Simulation summary

YSc₂In₃Te₆ in C2/m, no. 12, substitutional I on the Te site (site 1 of 2), 1 in every 18 substituted
functional: optB88-vdW
remark: doubtful: it includes the strain energy of another functional's geometry
substitution energy: 0.08 eV

Ta₆Nb in R3̄, no. 148
functional: HSE06 hybrid DFT
remark: doubtful: it includes the strain energy of another functional's geometry
formation energy: 0.00 eV per atom

ordered Hf₀.₅Zr₀.₅N in P6̄m2, no. 187, substitutional Ta on the Hf site, 8.33% Ta-doped
functional: r2SCAN+SOC
density of states within about 0.4 eV of the Fermi level: 0.256 states/eV per atom

TaW₂ in I4/mmm, no. 139, neutral Ta-on-W antisite defect, supercell of 27 atoms, under tungsten-rich conditions
functional: PET-OMat-S (machine-learned potential)
formation energy: 0.43 eV

FeIrB in Fdd2, no. 43, neutral vacancy on the B sublattice, simulation box of 24 atoms
functional: DFT (PBEsol)
density of states within about 0.4 eV of the Fermi level: 0.741 states/eV per atom
spin polarisation near the Fermi level: -32.54 %
net spin moment of the cell: 20.11 μB
largest spin moment on one atom: 2.646 μB

La₂PtNi₄Sb₃ in C222, no. 21, substitutional Sn on the Sb site (5-fold site), 1 in every 9 substituted
functional: DFT (PBEsol)
substitution energy: 0.47 eV

CoPtNi₃Al₃ in P4mm, no. 99, neutral vacancy on the Al sublattice (site 1 of 3), pure-element reservoirs, 32-atom supercell
functional: r2SCAN+rVV10
formation energy: 2.53 eV

Pt₅Pd₄ in Immm, no. 71, (010)-oriented surface, film 4.1 angstroms in thickness
functional: DFT (PBEsol)
surface energy: 2.35 J/m²